Calculated properties

a-InGaZnO₄, O atom (bonded to 1 In, 1 Ga and 1 Zn; 3.12 Å from the defect) at an O vacancy (charge 0; the missing O was bonded to 1 In and 3 Zn; nearest metals Zn at 1.6 Å, In at 1.7 Å, Zn at 1.8 Å, Zn at 2.8 Å and Zn at 3.3 Å)
functional: DFT (r2SCAN)
remark: not checked against measurements; a learned potential made the glass; includes a lasting rearrangement of the glass; with the core hole its sign may differ
initial-state chemical shift of the O 1s binding energy from its mean in the defect-free film: -0.20 eV
O 1s binding energy shift in the initial-state approximation, relative to the same atom without the defect: -0.21 eV